First-principles data

* Mo(110) (clean surface), surface Mo atom (bonded to 10 Mo, and to C and O of the adsorbate; 0.1 Å above the adsorbate-free surface's top heavy atom) beside intact adsorbed acetic acid, coverage 0.89 per nm²: RPBE ΔSCF on r2SCAN+rVV10 geometries Mo 3d5/2 core-level binding energy (CLBE, Fermi-level reference, aligned to one measured peak) 227.78 eV, Mo 3d5/2 BE shift from the substrate signal -0.12 eV